We ran HSEsol on Mn6Fe3Co2Ni in Cm, monoclinic (+1.5% (001) biaxial strain) and found that its N(E) within ~0.4 eV of EF is 0.831 states/eV per atom.
When PtSiS in Pca21, orthorhombic is calculated with PBEsol, the mean atomic volume is 16.0 Å³/atom.